Y2O2(O2) (C2/m) | r²SCAN, averaged at 300 K, over all directions | direction-averaged hole mass: 2.12 m0
Cu2CdSnTe4 (I-42m) | r²SCAN+rVV10, without spin-orbit coupling, averaged at 300 K, over all directions | direction-averaged hole mass: 0.54 m0
NaTbSe2 (I41/amd) | r²SCAN, averaged at 300 K, over all directions | direction-averaged hole mass: 0.75 m0
FeSn2(CN)6 (P-3) | r²SCAN+rVV10, without spin-orbit coupling, averaged at 300 K, over all directions | direction-averaged hole mass: 2.80 m0
GdBiS3 (Pnma) | r²SCAN+rVV10, without spin-orbit coupling, averaged at 300 K, over all directions | direction-averaged hole mass: 0.80 m0